Computed values

According to r²SCAN, O substituting for N (next to 1 Al, 2 Ga and 1 Sc) in ScGaAl2N4 (Pm) (under +1.6% of biaxial strain in the (001) plane ({10-10} on the underlying hexagonal axes), 25% O) has a total magnetic moment per cell of 0.932 μ_B and a largest single-site spin moment (m_max) of 0.163 μ_B.

According to GGA-PBEsol, the neutral point defect Va_Ta in orthorhombic lithium tantalum oxide (Li₃TaO₄) (Pmn2₁) (periodic cell with 32 atoms) has a total magnetic moment per cell of 1 μ_B and a largest single-site spin moment (m_max) of 0.324 μ_B.